compound; symmetry; functional; mean distance between the tin site and the 2 closest atoms [Å]
Sn₄H₈N₂S₂; C2/c, #15; r2SCAN+rVV10; 1.711